DFT results

aqueous reaction of water with the TiO2 model cluster Ti(OH)3-OTi(OH)3 that breaks the Ti–O bond, +2 explicit H2O, pure H2O, hydrolysis by r2SCAN-D4/SMD//B3LYP-D4 (remark: this method missed its lab check; includes the metal's uptake of water; the metal may hold too few waters; forms with a further bridge, which can be much lower, were left out) => G(reactant complex) − G(separated reactants) at 25 °C -1.5 kJ/mol, Gibbs energy of the activated complex for titanium–oxygen bond rupture minus that of the isolated reactants at 25 °C 33.8 kJ/mol, Gibbs free energy of the product complex relative to the separated reactants at 25 °C 27.1 kJ/mol
aqueous reaction of water with the Ta2O5 model cluster TaO(OH)2-OTaO(OH)2 that breaks the Ta–O bond, +3 explicit H2O, pure H2O, hydrolysis by LC-ωPBE-D3(BJ)/SMD//B3LYP-D4 (remark: this method missed its lab check; includes the metal's uptake of water; the metal may hold too few waters; forms with a further bridge, which can be much lower, were left out) => G(reactant complex) − G(separated reactants) at 25 °C -96.6 kJ/mol, G_rel(TS) referenced to separated reactants, Ta-O bond cleavage plus H transfer, 25 °C -40.5 kJ/mol
Si-Si scission by OH⁻(aq) (Si model cluster: SiH(SiH3)2-SiH3), A-type (associative) path, +1 explicit H2O, 1 M etchant by PBE0-D3(BJ)/SMD//B3LYP-D4 (remark: this method missed its lab check; with so few waters the separated reactants lie too high, so the etchant seems too reactive) => G(reactant complex) − G(separated reactants) at 25 °C 28.7 kJ/mol, free energy of the Si–O bond-forming transition state TS1 relative to the isolated reactants at 25 °C 38.6 kJ/mol, free energy of intermediate 1 (adduct) at 25 °C with respect to the separated reactants 10.7 kJ/mol, G(TS2) − G(separated reactants) for the Si–Si bond-breaking step at 25 °C 26.0 kJ/mol, second-intermediate free energy referenced to the free reactants (bond broken, entering group bonded to the centre, 25 °C) 22.8 kJ/mol, ΔG(separated reactants → H-transfer TS3) at 25 °C 22.2 kJ/mol
H3O⁺-assisted Si–C bond cleavage by HF in the low-k organosilicate cluster model Si(OH)F2-CH3 in aqueous solution, microsolvated by 3 additional H2O, c(preassociated etchant) = 1 mol/L, associative path by ωB97M-V/C-PCM//B3LYP-D4 (remark: this method missed its lab check) => G(reactant complex) − G(separated reactants) at 25 °C 27.4 kJ/mol, Gibbs free energy of the first transition state (Si-F bond formation and H transfer) relative to the separated reactants at 25 °C 56.0 kJ/mol, G_rel of the intermediate (adduct, 25 °C, separated reactants as reference) 55.8 kJ/mol, relative free energy of the second TS (reference: separated reactants), Si–O bond forming and Si–C bond breaking with transfer of H, 25 °C 156.9 kJ/mol, Gibbs free energy of the product complex relative to the separated reactants at 25 °C -61.3 kJ/mol
Si–N bond cleavage by HF together with H3O⁺ in the silicon nitride cluster model Si(NH2)3-NHSi(OH)3 in aqueous solution, microsolvated by 3 additional H2O, c(preassociated etchant) = 1 mol/L, associative path by ωB97M-V/SMD//B3LYP-D4 (remark: this method missed its lab check) => G(reactant complex) − G(separated reactants) at 25 °C -43.9 kJ/mol, free energy of the Si–F bond-forming transition state TS1 relative to the isolated reactants at 25 °C -27.7 kJ/mol, free energy of intermediate 1 (adduct) at 25 °C with respect to the separated reactants -125.1 kJ/mol, Gibbs energy of the Si–O bond-forming transition state (TS2) at 25 °C measured from the reactants at infinite separation -86.2 kJ/mol, Gibbs energy ΔG of the 2nd intermediate (addition complex) relative to the infinitely separated reactants at 25 °C -87.5 kJ/mol
the aqueous oxidation of the Si-Si bond of SiH(OH)2-SiH3 (a cluster model of silicon) by H2O2 with NH3, 3 further explicit waters, etchant at 1 mol/L, its parts already together, multistep oxidation by ωB97M-V/C-PCM//B3LYP-D4 (remark: this method missed its lab check) => G(reactant complex) − G(separated reactants) at 25 °C 24.6 kJ/mol, free energy of the Si–O bond-forming transition state TS1 relative to the isolated reactants at 25 °C 46.7 kJ/mol, G_rel of the intermediate (adduct, 25 °C, separated reactants as reference) 35.2 kJ/mol, G(TS2) − G(separated reactants) at 25 °C (TS2: Si–O formation, Si–Si and O–O cleavage, 2 H transfers) 46.1 kJ/mol, Gibbs free energy of the product complex relative to the separated reactants at 25 °C -531.4 kJ/mol
the aqueous cleavage of the Si-Ge bond of SiH2(OH)-GeH3 (a cluster model of SiGe) by HF2⁻ with NH4⁺, 3 further explicit waters, etchant at 1 mol/L, its parts already together, associative path by PBE0-D3(BJ)/SMD//B3LYP-D4 (remark: this method missed its lab check) => G(reactant complex) − G(separated reactants) at 25 °C 14.3 kJ/mol, relative Gibbs free energy of TS1 (Si-F bond forming and 2 H transfers, 25 °C, separated reactants set to zero) 52.9 kJ/mol, free energy of intermediate 1 (adduct) at 25 °C with respect to the separated reactants 40.3 kJ/mol, ΔG_TS2 relative to the free reactants (Si-Ge breaking, T = 25 °C) 52.9 kJ/mol, second-intermediate free energy referenced to the free reactants (bond broken, entering group bonded to the centre, 25 °C) 39.3 kJ/mol, Gibbs free energy of TS3 (3 H transfers) relative to the separated reactants at 25 °C 39.9 kJ/mol
aqueous Zr-O scission with HF as the etching species (Zr(OH)3-OZr(OH)3 cluster for ZrO2), plus 4 explicit H2O, etchant conc. 1 M, route beginning with attachment of the incoming group to the metal by r2SCAN-D4/SMD//B3LYP-D4 (remark: this method missed its lab check; includes the metal's uptake of water; the metal may hold too few waters; forms with a further bridge, which can be much lower, were left out) => G(reactant complex) − G(separated reactants) at 25 °C -86.4 kJ/mol, free energy of the Zr–F bond-forming transition state TS1 relative to the isolated reactants at 25 °C -63.1 kJ/mol, free energy of intermediate 1 (bond not yet cleaved, new ligand other than water bound to the metal) at 25 °C with respect to the separated reactants -122.0 kJ/mol, Gibbs free energy of TS2 (2 H transfers) relative to the separated reactants at 25 °C -101.1 kJ/mol, Gibbs free energy of the second intermediate (bond intact, new non-water ligand on the metal) relative to the separated reactants at 25 °C -129.6 kJ/mol, Gibbs free energy of TS3 (2 H transfers) relative to the separated reactants at 25 °C -87.4 kJ/mol